DFT results

When Ca5V3O12 [P2_12_12_1, no. 19] is calculated with r2SCAN+U, the theoretical density is 3.20 g/cm3 and the energy above the convex hull of competing phases is -9 meV per atom. When Ag3Hf2F14 [P-1, no. 2] is calculated with r2SCAN, the theoretical density is 5.60 g/cm3, the energy above the convex hull of competing phases is 25 meV per atom and the crystal binding energy relative to isolated atoms is 4.52 eV atom⁻¹. We ran vdW-DF-cx on Zr2AlSb3 [P-4m2] and found that its theoretical density is 7.16 g/cm3, its energy above the convex hull of competing phases is -17 meV per atom and its DOS at the Fermi level is 0.36 per eV per atom. When Gd5Pb3 [P6_3/mcm, no. 193] is calculated with r2SCAN, the theoretical density is 9.56 g/cm3, the energy above the convex hull of competing phases is -34 meV per atom, the crystal binding energy relative to isolated atoms is 4.27 eV atom⁻¹ and the DOS at the Fermi level is 0.30 per eV per atom.